{"formula": "a-Si3N4 slab terminated by NH2 (4.3 nm⁻²) and NH (4.3 nm⁻²)", "case": "H2O adsorbed on a full inhibitor layer of butanoic acid (bound by nPrCOOH + NH2* → C4H7O2* + NH3; 4.3 per nm²), surface cell area 1.16 nm²", "xc": "transition-state theory on HSE06-D3(BJ)//r2SCAN+rVV10", "remark": "r2SCAN+rVV10 missed its lab check on layers' densities and losses; one patch of a glass that a learned potential made; the slab has a lower form", "Arrhenius activation energy of molecular desorption (250 °C) [eV]": 0.54, "log10 of the rate constant of molecular desorption in s⁻¹ (150 °C)": 9.5, "log10 of the rate constant of molecular desorption in s⁻¹ (250 °C)": 10.7, "log10 of the rate constant of molecular desorption in s⁻¹ (350 °C)": 11.5, "log10 of the rate constant of molecular desorption in s⁻¹ (450 °C)": 12.1}
{"formula": "w-CoO(0001) with a bridging OH density of 5.7 × 10¹⁴ cm⁻² (Co native oxide model)", "case": "bis(dimethylamino)dimethylsilane adsorbed, surface cell area 1.40 nm²", "xc": "transition-state theory on r2SCAN+rVV10", "remark": "not checked against measurements; includes a rearrangement of the surface", "Arrhenius activation energy of molecular desorption (250 °C) [eV]": 1.00, "log10 of the prefactor of molecular desorption in s⁻¹ (250 °C)": 21.9, "log10 of the rate constant of molecular desorption in s⁻¹ (150 °C)": 9.9, "log10 of the rate constant of molecular desorption in s⁻¹ (250 °C)": 12.2}
{"formula": "clean (0001) surface of ruthenium", "case": "bis(N,N'-diisopropylacetamidinato)cobalt adsorbed, surface cell area 1.57 nm²", "xc": "transition-state theory on r2SCAN+rVV10", "remark": "the adsorbed molecule has a nearly broken bond", "Arrhenius activation energy of molecular desorption (250 °C) [eV]": 4.47, "log10 of the prefactor of molecular desorption in s⁻¹ (250 °C)": 26.1, "log10 of the rate constant of molecular desorption in s⁻¹ (150 °C)": -27.1, "log10 of the rate constant of molecular desorption in s⁻¹ (250 °C)": -16.9, "log10 of the rate constant of molecular desorption in s⁻¹ (350 °C)": -10.0, "log10 of the rate constant of molecular desorption in s⁻¹ (450 °C)": -5.1}
{"formula": "amorphous MoO3 with 4.1 OH per nm² (a model of molybdenum's native oxide)", "case": "HfCl4 adsorbed on a full inhibitor layer of pyridine (bound by pyridine → C5H4N* + H*; 2.0 per nm²), 1.46 nm² cell", "xc": "transition-state theory on r2SCAN+rVV10", "remark": "not checked against measurements; its electronic state is in doubt; one patch of a glass that a learned potential made; with estimated vibrations", "Arrhenius activation energy of molecular desorption (250 °C) [eV]": 2.01, "log10 of the prefactor of molecular desorption in s⁻¹ (250 °C)": 17.8, "log10 of the rate constant of molecular desorption in s⁻¹ (150 °C)": -6.2, "log10 of the rate constant of molecular desorption in s⁻¹ (250 °C)": -1.6, "log10 of the rate constant of molecular desorption in s⁻¹ (350 °C)": 1.5}
{"formula": "clean (110) surface of tungsten", "case": "dimethylbis(methylcyclopentadienyl)hafnium adsorbed on a full inhibitor layer of aniline (bound by aniline → C6H6N* + ½ H2; 2.7 per nm²), less one molecule per cell,, surface cell area 1.48 nm²", "xc": "transition-state theory on r2SCAN+rVV10", "remark": "not checked against measurements; with estimated vibrations", "Arrhenius activation energy of molecular desorption (250 °C) [eV]": 1.08, "log10 of the prefactor of molecular desorption in s⁻¹ (250 °C)": 18.4, "log10 of the rate constant of molecular desorption in s⁻¹ (150 °C)": 5.5, "log10 of the rate constant of molecular desorption in s⁻¹ (250 °C)": 8.0, "log10 of the rate constant of molecular desorption in s⁻¹ (350 °C)": 9.6}
{"formula": "low-cristobalite SiO2(101) carrying 4.9 surface-bound Cl per nm²", "case": "bis(ethylbenzene)molybdenum adsorbed, surface cell area 1.63 nm²", "xc": "transition-state theory on r2SCAN+rVV10", "remark": "not checked against measurements", "Arrhenius activation energy of molecular desorption (250 °C) [eV]": 0.53, "log10 of the prefactor of molecular desorption in s⁻¹ (250 °C)": 18.0, "log10 of the rate constant of molecular desorption in s⁻¹ (150 °C)": 11.7, "log10 of the rate constant of molecular desorption in s⁻¹ (250 °C)": 12.9}
{"formula": "clean (110) surface of copper", "case": "MoO2Cl2 adsorbed on a full inhibitor layer of (dimethylamino)trimethylsilane (bound by SiMe3(NMe2) → SiC5H14N* + ½ H2; 1.9 per nm²), surface cell area 1.08 nm²", "xc": "transition-state theory on optB88-vdW//r2SCAN+rVV10", "remark": "not checked against measurements; with estimated vibrations", "Arrhenius activation energy of molecular desorption (400 °C) [eV]": 1.39, "log10 of the rate constant of molecular desorption in s⁻¹ (250 °C)": 3.8, "log10 of the rate constant of molecular desorption in s⁻¹ (400 °C)": 6.8, "log10 of the rate constant of molecular desorption in s⁻¹ (550 °C)": 8.7}
{"formula": "amorphous HfO2 surface with an OH density of 6.7 nm⁻²", "case": "dicarbonyl(cyclopentadienyl)cobalt adsorbed, surface cell area 1.19 nm²", "xc": "transition-state theory on ωB97M-V//r2SCAN+rVV10", "remark": "not checked against measurements; one patch of a glass that a learned potential made", "Arrhenius activation energy of molecular desorption (250 °C) [eV]": 0.90, "log10 of the rate constant of molecular desorption in s⁻¹ (150 °C)": 7.2, "log10 of the rate constant of molecular desorption in s⁻¹ (250 °C)": 9.2, "log10 of the rate constant of molecular desorption in s⁻¹ (350 °C)": 10.6, "log10 of the rate constant of molecular desorption in s⁻¹ (450 °C)": 11.6}
{"formula": "molybdenum (110) surface with an ordered (2×1) oxygen adlayer in three-fold hollows at half-monolayer coverage", "case": "MoCl5 adsorbed on a full inhibitor layer of butanethiol (bound by BuSH → C4H9S* + ½ H2; 5.0 per nm²), surface cell area 1.82 nm²", "xc": "transition-state theory on r2SCAN+rVV10", "remark": "not checked against measurements; each molecule is taken to wait as the bound ion; the adsorbed precursor is ionized, so this holds only at about one per cell; with estimated vibrations", "Arrhenius activation energy of molecular desorption (400 °C) [eV]": 1.49, "log10 of the prefactor of molecular desorption in s⁻¹ (400 °C)": 16.8, "log10 of the rate constant of molecular desorption in s⁻¹ (250 °C)": 2.4, "log10 of the rate constant of molecular desorption in s⁻¹ (400 °C)": 5.7, "log10 of the rate constant of molecular desorption in s⁻¹ (550 °C)": 7.7}
{"formula": "bare TiN(100)", "case": "Mo(CO)6 adsorbed on a full inhibitor layer of trimethoxy(phenyl)silane (bound by SiPh(OMe)3 → SiC8H11O2* + CH3O*; 1.1 per nm²), 1.78 nm² cell", "xc": "transition-state theory on optB88-vdW//r2SCAN+rVV10", "remark": "not checked against measurements; with estimated vibrations", "Arrhenius activation energy of molecular desorption (250 °C) [eV]": 1.15, "log10 of the rate constant of molecular desorption in s⁻¹ (150 °C)": 5.1, "log10 of the rate constant of molecular desorption in s⁻¹ (250 °C)": 7.8, "log10 of the rate constant of molecular desorption in s⁻¹ (350 °C)": 9.5}
{"formula": "amorphous Al2O3 with 7.2 F per nm²", "case": "bis(cyclopentadienyl)ruthenium adsorbed, 1.11 nm² cell", "xc": "transition-state theory on rev-vdW-DF2//r2SCAN+rVV10", "remark": "not checked against measurements; one patch of a glass that a learned potential made; the slab has a lower form", "Arrhenius activation energy of molecular desorption (250 °C) [eV]": 0.78, "log10 of the rate constant of molecular desorption in s⁻¹ (150 °C)": 7.3, "log10 of the rate constant of molecular desorption in s⁻¹ (250 °C)": 9.1, "log10 of the rate constant of molecular desorption in s⁻¹ (350 °C)": 10.3, "log10 of the rate constant of molecular desorption in s⁻¹ (450 °C)": 11.1}
{"formula": "Si(100)-(2×1) surface with one NH2 and one H per dimer and all NH2 groups aligned on one side of the row", "case": "HfCl4 adsorbed on a full inhibitor layer of butanethiol (bound by BuSH + NH2* → C4H9S* + NH3; 3.4 per nm²), less one molecule per cell,, surface cell area 1.18 nm²", "xc": "transition-state theory on HSE06-D3(BJ)//r2SCAN+rVV10", "remark": "not checked against measurements; with estimated vibrations", "Arrhenius activation energy of molecular desorption (250 °C) [eV]": 1.61, "log10 of the rate constant of molecular desorption in s⁻¹ (150 °C)": -0.9, "log10 of the rate constant of molecular desorption in s⁻¹ (250 °C)": 2.7, "log10 of the rate constant of molecular desorption in s⁻¹ (350 °C)": 5.2}
{"formula": "AlN(0001), with NH2 on three in four of the top Al atoms and NH3 on the rest, carrying the product of Mo(MeCp)(CO)2(NO) → Mo(MeCp)(CO)(NO)* + CO", "case": "H2 adsorbed, surface cell area 1.00 nm²", "xc": "transition-state theory on optB88-vdW//r2SCAN+rVV10", "remark": "not checked against measurements; the polar slab has an unscreened field", "Arrhenius activation energy of molecular desorption (250 °C) [eV]": 0.06, "log10 of the rate constant of molecular desorption in s⁻¹ (150 °C)": 11.8, "log10 of the rate constant of molecular desorption in s⁻¹ (250 °C)": 11.9, "log10 of the rate constant of molecular desorption in s⁻¹ (350 °C)": 12.0, "log10 of the rate constant of molecular desorption in s⁻¹ (450 °C)": 12.0}
{"formula": "amorphous WO3 with 4.1 OH per nm² (a model of tungsten's native oxide), carrying the product of O-H* + Ru(dmpd)2 → O-Ru(dmpd)* + Hdmpd", "case": "H2 adsorbed, surface cell area 1.46 nm²", "xc": "transition-state theory on rev-vdW-DF2//r2SCAN+rVV10", "remark": "not checked against measurements; one patch of a glass that a learned potential made; the precursor's own reaction is doubtful", "Arrhenius activation energy of molecular desorption (250 °C) [eV]": 0.34, "log10 of the rate constant of molecular desorption in s⁻¹ (150 °C)": 11.5, "log10 of the rate constant of molecular desorption in s⁻¹ (250 °C)": 12.3, "log10 of the rate constant of molecular desorption in s⁻¹ (350 °C)": 12.8, "log10 of the rate constant of molecular desorption in s⁻¹ (450 °C)": 13.2}
{"formula": "clean (0001) surface of cobalt", "case": "bis(cyclopentadienyl)ruthenium adsorbed, surface cell area 0.84 nm²", "xc": "transition-state theory on optB88-vdW//r2SCAN+rVV10", "remark": "not checked against measurements; crowded by its periodic images; the adsorbed molecule has a nearly broken bond", "Arrhenius activation energy of molecular desorption (250 °C) [eV]": 1.26, "log10 of the rate constant of molecular desorption in s⁻¹ (150 °C)": 0.9, "log10 of the rate constant of molecular desorption in s⁻¹ (250 °C)": 3.8, "log10 of the rate constant of molecular desorption in s⁻¹ (350 °C)": 5.8, "log10 of the rate constant of molecular desorption in s⁻¹ (450 °C)": 7.1}